GGA-PBEsol predicts that Ga2Sn4BiAs [Aem2] (+3.6% biaxial strain in the (001) plane, other dimensions held) has a density of states within about 0.4 eV of the Fermi energy of 0.206 states/eV per atom, a strain energy Es of 22.29 meV per atom and a mean in-plane stress σ∥ (positive = tensile) of 2.919 GPa.

HSE06+D3(BJ) gives WReS2Te2 [P-3m1] a density of states within about 0.4 eV of the Fermi energy of 0.312 states/eV per atom.

GGA-PBEsol predicts that orthorhombic BaNi2Zn3 [#63] (+1.12% shear, axes [001] and [010]) has a density of states within about 0.4 eV of the Fermi energy of 0.577 states/eV per atom, a strain energy Es of 0.314 meV per atom and a τ of 0.529 GPa.

vdW-DF-C09 predicts that NiAgB2F8 [P-3m1] (remark: doubtful: the average over energy may be far from the value at the Fermi level itself, and can even change the other way) has a density of states within about 0.4 eV of the Fermi energy of 0.288 states/eV per atom.